Simulation summary

Formula; Case; Theory; Remark; Result
the reaction HCOOH* → CHOH* + O* on Ir(111) precovered with 2.5 Me-amd per nm²; 1.61 nm² cell, Me-amd: N,N'-dimethylacetamidinate; r2SCAN+rVV10//rev-vdW-DF2; not checked against measurements; reaction energy for separately adsorbed reactants and products 0.29 eV
Ge(111)-2×2 with adatoms, otherwise clean; reaction Br* + H* → HBr(g) (recombinative desorption) at an adatom and the nearest rest atom (Ge-Br and Sn-H), slab model with a 1.66 nm² lateral cell; r2SCAN+rVV10; not checked against measurements; "overall reaction energy, products separated 1.22 eV; ΔE(ads. products), pre-desorption reaction energy 0.95 eV; desorption energy of the gas-phase product 0.27 eV"
decomposition of adsorbed SiHF to adsorbed SiH and adsorbed F on silicon-terminated HfSi(210) (indexed with b < c < a); -; r2SCAN+rVV10//rev-vdW-DF2; not checked against measurements; reaction energy for separately adsorbed reactants and products -0.14 eV
reaction HfCp2* + H* → Hf(Cp)* + CpH* on Hf/N-terminated HfN(100); -; rev-vdW-DF2; this method puts whole depositions too far uphill; reaction energy for separately adsorbed reactants and products 0.89 eV
the reaction CH3CH2OH* → CH3CHOH* + H* on Ru(0001) precovered with 1.3 dmbd per nm²; 1.59 nm² cell, dmbd: 2,3-dimethylbutadiene; r2SCAN+rVV10//rev-vdW-DF2; not checked against measurements; reaction energy for separately adsorbed reactants and products -0.23 eV
CH2C(CH)O* → CH2C(C)O* + H* on Al/Ru-terminated RuAl(110); -; rev-vdW-DF2; not checked against measurements; reaction energy for separately adsorbed reactants and products -0.01 eV
hydroxylated α-Al2O3(0001), with 15.3 bridging OH per nm²; "reaction O-AlBr2* + H2O → O-AlBr(OH)* + HBr (co-reactant's ligand exchange; following O-H* + AlBr3 → O-AlBr2* + HBr; the grafted Al is bonded to one O and two OH of the surface), 1.37 nm² cell"; HSE06-D3(BJ)//r2SCAN+rVV10; "not checked against measurements; other bonds change too"; "reaction energy after desorption of the gaseous product, relative to the separated reactants 0.37 eV; reaction energy ΔE, separated reactants → adsorbed products (before desorption) -0.40 eV; desorption energy of the gas-phase product 0.77 eV"
formation of adsorbed HN(CH3)2 from Al(N(CH3)2)* and H*, leaving Al*, on the Al-terminated NiAl(100) facet; -; r2SCAN+rVV10//rev-vdW-DF2; this method puts whole depositions too far uphill; reaction energy for separately adsorbed reactants and products 0.19 eV
fluorinated m-HfO2(-111), F areal density 18.3 × 10¹⁴ cm⁻²; etch step *HfF4 + *O + HF(g) + HF(g) → *HfF4-F + *O-H + HF(g) (HF splitting its H-F bond over HfF4 and O, with a second HF as the proton's relay), starting geometry around one Hf atom: Hf-O bonds of 1.96, 1.98, 2.22 Å, Hf-F bonds of 2.01, 2.05, 2.14, 2.34 Å, in a cell of 1.31 nm²; ωB97M-V//r2SCAN+rVV10; "not checked against measurements; the product is barely a minimum; the surface is metastable, as it has a lower form"; reaction energy before product desorption, relative to the separated reactants 0.11 eV
W(110) with O chemisorbed in threefold hollow sites at θ_O = 0.5 ML, (2×1); "etch step *W + *OH + HBr(g) → *W-Br + H2O(g) (HBr turning OH into H2O; once the site has reacted with 1 HBr), periodic surface cell, 1.13 nm² in area"; r2SCAN+rVV10; "not checked against measurements; other bonds change too"; "ΔEr from isolated reactants to desorbed products -0.58 eV; overall reaction energy at the most favorable site found, separated reactants to separated products -0.63 eV; reaction energy before product desorption, relative to the separated reactants -1.31 eV; desorption energy of the volatile product 0.73 eV"
reaction of adsorbed TiCl4 with adsorbed SiCl3 to adsorbed TiCl3 and adsorbed SiCl4 on Si/Ti-terminated C54-TiSi2(131) (axes a < b < c); -; RPBE//rev-vdW-DF2; this method puts whole depositions too far uphill; reaction energy for separately adsorbed reactants and products 0.77 eV
the reaction SiI2OC(CH3)(CHC(CH3)(O))* → SiIOC(CH3)(CHC(CH3)(O))* + I* on Ni/Si-terminated NiSi(010) (axes b < a < c); -; rev-vdW-DF2; not checked against measurements; reaction energy for separately adsorbed reactants and products -0.78 eV